Computed values

HSE06 hybrid DFT predicts that the complex formed by Nb substituting for Hf and F substituting for O in monoclinic HfO$_{2}$ (charge 0, spin 1, on the O site with 3 Hf at a mean 2.08 Å, about C1 symmetry, nucleus: O with 3 Hf at 2.12 to 2.22 Å and 1 Nb at 2.17 Å, 2.17 Å from the atom with the most spin) has an a$_{iso}$(¹⁷O) of 2.30 MHz, an axial component of the ¹⁷O hyperfine tensor, (A∥ − A$_{iso}$)/2 of 1.52 MHz, an eQV_zz/h at the ¹⁷O nucleus of -1.32 MHz, an asymmetry parameter of the electric-field-gradient (EFG) tensor of 0.35, a spin-up minus spin-down electron count in the atom's Voronoi cell of 0.058 electrons and a N$_{s}$↑ − N$_{s}$↓ in the atom's PAW sphere of -0.001 electrons.